DFT results

[TASK] a Si vacancy near the interface of SiO2 on 4H-SiC(11-20), 3.8 Å into the 4H-SiC from interface 1, at a site bonded to 4 C (remark: one site in one model; shallow levels aren't counted; the defect moves or rebonds away from this site): stable charge state at the VBM of 4H-SiC = 2 e, most stable charge state when EF lies at the CBM of 4H-SiC = -3 e